Calculated properties

At the band alignment in G0W0 (on r2SCAN's bands) level, the (10-10) surface plane of bromellite (BeO) shows an IP (G0W0) of 9.62 eV and an E_vac − E_CBM (G_0W_0) of -1.61 eV. Experimentally, BeO (P63mc) has an electron affinity of 1.5 eV.
At the DFT-r2SCAN level, Ir2VSn in I4/mmm shows a heat of formation of -0.34 eV per atom.
According to DFT-r2SCAN, triclinic La17Sn6WO36 (010) in P1 (remark: perhaps lowered by a distortion) has a surface energy γ of 0.72 J m⁻².
According to DFT-r2SCAN, orthorhombic BaPtIn2 in Cmcm has a modulus of rigidity (G) of 25 GPa and a tensile modulus of 64 GPa.
At the r2SCAN+rVV10 level, triclinic ZnC6O3NH14Cl in P-1 shows a depth of the hole polaron level of 2.10 eV and an EST (hole) of 0.953 eV.
According to DFT-r2SCAN, a N interstitial in orthorhombic NdMg4Ga2 in Cmmm (remark: 4f moments left out) has a single-atom nitrogen binding energy in the host of 1.36 eV, a relaxation volume Ω_rel of an interstitial nitrogen atom of 0.7 Å³ and a Δμ_tot of the cell upon incorporation of a single N atom of 0.00 μB.
According to r2SCAN+rVV10, monoclinic Ag5Cd3 in C2/m has an atomic volume of 17.9 Å³/atom.
At the DFT-r2SCAN level, the (11-26) surface of Sc3Ni2 in R-3 (no spin) shows a surface energy γ of 1.40 J m⁻².